Q: What does r²SCAN+rVV10 give for the band of the symmetric Ir-N stretch of NH2 bonded to two Ir (2 modes per cell) at the reacting site after the step N2H4 → NH2* + NH2* (N2H4 dissociates at its N-N bond) on pristine Ir(111) (1.0 nm² per periodic cell) (remark: the product may have lower forms)?
A: The mean length of the stretching bonds is 2.079 Å and the Cartesian force constant between the bond's two atoms (along the bond) is 8.8 eV/Å².